{"compound": "Sc5Pd4Si6", "space_group": "Immm, orthorhombic", "system": "Pd-site Ag, 25% Ag-doped", "method": "rev-vdW-DF2", "remark": "doubtful: the average over energy may be far from the value at the Fermi level itself, and can even change the other way", "DOS within ~0.4 eV of E_F [states/eV per atom]": 0.364}
{"compound": "Y2NiCuC", "space_group": "P4/mmm, tetragonal", "system": "neutral Cu vacancy, 30-atom supercell", "method": "r2SCAN", "DOS within ~0.4 eV of E_F [states/eV per atom]": 0.589}